With DFT (r2SCAN), we obtain for MgPt2Zn2 [C2/m, No. 12] an imaginary dielectric function ε_2 (interband only) at 3 eV of 11 and an imaginary dielectric function ε_2 (interband only) at 5 eV of 6.8.
With DFT (r2SCAN), we obtain for YAg2Zn4 [I4/mmm] an imaginary dielectric function ε_2 (interband only) at 0.5 eV of 40, an imaginary dielectric function ε_2 (interband only) at 0.75 eV of 27, an imaginary dielectric function ε_2 (interband only) at 1 eV of 29, an imaginary dielectric function ε_2 (interband only) at 1.25 eV of 35, an imaginary dielectric function ε_2 (interband only) at 1.5 eV of 24 and an imaginary dielectric function ε_2 (interband only) at 2 eV of 19.
Calculations on BaPt2ZnIn [I-4m2, No. 119] with DFT (r2SCAN) yield an imaginary dielectric function ε_2 (interband only) at 0.5 eV of 25, an imaginary dielectric function ε_2 (interband only) at 0.75 eV of 30, an imaginary dielectric function ε_2 (interband only) at 1 eV of 33, an imaginary dielectric function ε_2 (interband only) at 1.25 eV of 21, an imaginary dielectric function ε_2 (interband only) at 1.5 eV of 16 and an imaginary dielectric function ε_2 (interband only) at 2 eV of 10.
Calculations on Pt2Cu3Ga [C2/c, No. 15] with DFT (r2SCAN) yield an imaginary dielectric function ε_2 (interband only) at 0.5 eV of 34, an imaginary dielectric function ε_2 (interband only) at 0.75 eV of 20, an imaginary dielectric function ε_2 (interband only) at 1 eV of 23, an imaginary dielectric function ε_2 (interband only) at 1.25 eV of 22, an imaginary dielectric function ε_2 (interband only) at 1.5 eV of 24 and an imaginary dielectric function ε_2 (interband only) at 2 eV of 18.
With DFT (r2SCAN), we obtain for LaCuGe [P63/mmc, No. 194] an imaginary dielectric function ε_2 (interband only) at 0.5 eV of 6.1, an imaginary dielectric function ε_2 (interband only) at 0.75 eV of 14, an imaginary dielectric function ε_2 (interband only) at 1 eV of 28, an imaginary dielectric function ε_2 (interband only) at 1.25 eV of 34, an imaginary dielectric function ε_2 (interband only) at 1.5 eV of 23 and an imaginary dielectric function ε_2 (interband only) at 2 eV of 14.
Calculations on Mg2Ni2PtZn5 [P4/mbm, No. 127] with DFT (r2SCAN) yield an imaginary dielectric function ε_2 (interband only) at 0.5 eV of 110, an imaginary dielectric function ε_2 (interband only) at 0.75 eV of 51, an imaginary dielectric function ε_2 (interband only) at 1 eV of 27, an imaginary dielectric function ε_2 (interband only) at 1.25 eV of 20, an imaginary dielectric function ε_2 (interband only) at 1.5 eV of 20 and an imaginary dielectric function ε_2 (interband only) at 2 eV of 19.
Calculations on ScZr2P [Cmcm, No. 63] with DFT (r2SCAN) yield an imaginary dielectric function ε_2 (interband only) at 3 eV of 12 and an imaginary dielectric function ε_2 (interband only) at 5 eV of 9.8.
With DFT (r2SCAN), we obtain for SrGaZr2N4 [Cmcm, No. 63] an imaginary dielectric function ε_2 (interband only) at 3 eV of 2.0 and an imaginary dielectric function ε_2 (interband only) at 5 eV of 5.7.